| crystal | symmetry | method | remark | mixing enthalpy with respect to P63/mmc NaH and P63/mmc RbH [meV atom⁻¹] |
|---|---|---|---|---|
| RbNaH2 (rubidium sodium hydride) | Amm2 | DFT (PBEsol) | doubtful: the cell and its end members may not have kept one structure | 46.92 |
| RbNa5H6 (rubidium sodium hydride) | P-62m | DFT (LDA) | doubtful: the cell and its end members may not have kept one structure | 37 |